DFT results

wurtzite GaN with Yb replacing Ga at the 180° domain wall on (10-10), the zigzag inversion boundary IDB*, charge 0, one defect per 99 Å² of wall, wall moving held flat by r2SCAN+rVV10 (remark: not checked against measurements) → energy barrier for the domain wall to step through the defect in the easier direction 3.355 eV, E_b (wall step through the defect, harder direction) 3.532 eV, highest overall energy barrier for domain-wall motion past the defect in the easier direction 3.552 eV, highest overall energy barrier for domain-wall motion past the defect in the harder direction 3.571 eV, E_b of the pristine domain wall (same wall area) 3.439 eV
reaction TiCl4* + Si* → TiCl3* + SiCl* on Si-terminated TiSi(210) (axes b < c < a) by optB88-vdW//rev-vdW-DF2 (remark: this method puts whole depositions too far uphill) → energy of reaction with all species adsorbed separately 0.09 eV
orthorhombic Hf0.5Zr0.5O2 between TiN(111) electrodes with 5.6 more O per nm², added O atom (bonded to 6 Ti at 2.12 to 2.25 Å; 1.1 Å into the electrode from the electrode's outer plane that the polarization points towards) at O on N's site (1.1 Å into the electrode from the electrode's outer plane that the polarization points towards) in a stack by r2SCAN (remark: one small model of the interface; the oxide has a head-to-head domain wall) → Bader partial charge q of oxygen (ground state) -1.47 e
silanol-terminated SiO2 (α-cristobalite, (101) face) with 4.9 single ≡Si–OH sites per nm², Cl atom (in BClHO; bonded to B) of the adsorbed product of the step O-BCl2* + H2O → O-BCl(OH)* + HCl (earlier: BCl3 binds at O-H and loses Cl as HCl), coverage 0.61 per nm² by r2SCAN ΔSCF on r2SCAN+rVV10 geometries (remark: not checked against measurements; the product may have lower forms) → Cl 2p3/2 binding energy minus that of Cl bonded to B in gaseous BCl3 -1.10 eV, initial-state part of BE(Cl 2p3/2) − BE(2p3/2 of B-bonded Cl in BCl3 gas) -0.53 eV, final-state term of ΔBE(Cl 2p3/2) vs. gas-phase BCl3 (reference Cl bonded to B) -0.57 eV
SiCl2 adsorbed on hydroxylated anatase TiO2(001), with 4.7 terminal OH per nm², coverage 0.78 per nm², intact by rev-vdW-DF2//r2SCAN+rVV10 (remark: not checked against measurements; the gap nearly closes, so it's sensitive to the cell and method; the real surface's reconstruction is left out; a bond of the surface opens) → electronic adsorption energy ΔE_ads, exothermic negative -2.92 eV
gas-phase reaction BiH2(NHtBu) → BiH + tBuNH2 by ωB97M-V//PBE0-D3(BJ) (remark: not checked against measurements; the products need a change of spin) → ΔH‡ (298 K), one step 146.6 kJ mol⁻¹, ΔG‡ (298 K, 1 bar), one step 147 kJ mol⁻¹, ΔG‡ (500 K, 1 bar), one step 147 kJ mol⁻¹, ΔG‡ (700 K, 1 bar), one step 148 kJ mol⁻¹
diamond cubic Si (Fd-3m), N in an interstitial position, charge +1, atom: N with 3 Si at 1.70 to 1.78 Å, part of the defect by HSE06 ΔSCF on r2SCAN geometries (remark: such values missed their lab check; one k-point can split like atoms by about 0.3 eV) → N 1s XPS chemical shift vs. N on the Si site (q = -1) 0.65 eV
OH adsorbed on hydroxylated bixbyite Y2O3(111), with 3.1 bridging OH per nm², coverage 0.52 per nm², intact by r2SCAN+rVV10 (remark: the gap nearly closes, so it's sensitive to the cell and method) → length of the shortest adsorbate-to-surface O-Y bond 2.54 Å, largest Δr(O–H) upon adsorption -0.012 Å
Ag at the Σ5 (210)[001] symmetric tilt grain boundary in fcc Ir, substituting for Ir, 3.03 solute atoms per nm² by r2SCAN + Landauer transport (remark: this method missed its lab check on pure metals' clean boundaries; may not be converged) → change in specific resistance relative to the clean grain boundary 0.141 fΩ m², specific resistance 0.596 fΩ m², mean reflection coefficient for electrons 55.0 %, Landauer conductance per unit area 0.9222 ×10¹⁵ S/m²
NH2/NH-terminated amorphous Si3N4 (4.3 NH2/nm², 4.3 NH/nm²), inhibitor layer of ethanethiol (bound by EtSH + NH2* → C2H5S* + NH3), 1.16 nm² cell, 0.9 molecules per nm² by r2SCAN+rVV10 (remark: one patch of a glass that a learned potential made; the slab has a lower form; this layer may not form) → energy of the highest occupied electronic state of the slab with respect to the vacuum level -4.72 eV, slab CBM vs. vacuum -0.79 eV
monoclinic HfO2, Cr at the Hf position, charge +2, spin 1, about C1 symmetry, nucleus: Hf with 7 O at 2.03 to 2.24 Å, 3.08 Å from the atom with the most spin by HSE06 (remark: a lower, rearranged state exists) → Voronoi spin population of the atom 0.005 electrons, site-projected net spin of s character (PAW sphere) 0.001 electrons, l = 1 component of the spin population in the atom's PAW sphere 0.001 electrons, d-orbital spin population in the atom's PAW sphere 0.003 electrons
bixbyite In2O3 (Ia-3), Rh on In's site, S6-symmetric In site, neutral, 1e20 defects/cm³ by r2SCAN + T-matrix and Boltzmann transport (remark: this method missed its lab check) → loss of lattice thermal conductivity (LTC) at room temperature 3.4 %, thermal resistivity increment ΔW (300 K) 2.7 m K/kW